First-principles data

Compound	Symmetry	Case	Functional	Remark	Isotropic component of the germanium-73 hyperfine tensor [MHz]	Uniaxial part (A∥ − A_iso)/2 of the Ge-73 hyperfine tensor [MHz]
diamond-cubic Ge	-	C–vacancy pair (v_Ge–C_Ge), at the measured lattice, charge -3, spin 1/2, about Cs symmetry, nucleus: Ge with 4 Ge at 2.45 to 2.46 Å, 5.81 Å from the atom with the most spin	HSE	the isotropic part lacks core polarization	-2.23	-0.79
zinc blende SiGe	-	Si-site Re, an ordered alloy, charge +1, spin 1, about Td symmetry, nucleus: Ge with 3 Si at 2.41 Å and 1 Re at 2.46 Å, 2.46 Å from the atom with the most spin, mean of 4 alike	r2SCAN on HSE06 geometries	the isotropic part lacks core polarization	9.99	0.84
α-quartz GeO2	P3121	N on O's site next to N on O's site, charge +1, spin 1/2, about C1 symmetry, nucleus: Ge with 3 O at 1.72 to 1.75 Å and 1 N at 1.96 Å, 3.04 Å from the atom with the most spin	r2SCAN on HSE06 geometries	the isotropic part lacks core polarization	3.02	-0.70
alpha-Al2O3	R-3c	Ge–Cl complex (Ge_Al–Cl_O), charge -1, spin 1/2, about C1 symmetry, nucleus: Ge with 3 O at 2.01 to 2.10 Å and 1 Cl at 2.65 Å, part of the defect and with the most spin	DD-PBE0 on HSE06 geometries	the isotropic part lacks core polarization	31.5	-43.8